Computed values

diamond cubic Si, N$_\text{Si}$-v$_\text{Si}$ associate, charge 0, spin 1/2, about Cs symmetry, nucleus: Si with 3 Si at 2.33 to 2.34 Å, with the most spin by DD-PBE0 on HSE06 geometries (remark: the isotropic part lacks core polarization) => ²⁹Si isotropic hyperfine coupling constant -256 MHz, anisotropic ²⁹Si hyperfine constant b (A∥ = a + 2b) -52.2 MHz